DFT results

| Compound | Case | Method | Remark | Log10 of the binding constant at 25 °C | Standard Gibbs energy of reaction at 25 °C [kJ/mol] |
|---|---|---|---|---|---|
| reaction of [VO(H2O)5]²⁺ with H3SiO4⁻ in water to give [VO(H3SiO4)(H2O)4]⁺ and H2O | ligand, in any protonation state: silicate | ωB97M-V/SMD//B3LYP-D4 with no outer waters | this method missed its lab check; the method's mean absolute error on like measurements is 9.3 log units | 17.3 | -99.0 |